DFT results

Formula	Symmetry	Functional	E_f [eV per atom]
Sr3CaTe4	Pm-3m	PBEsol	-1.70
D022 NbAl3	I4/mmm	LDA	-0.44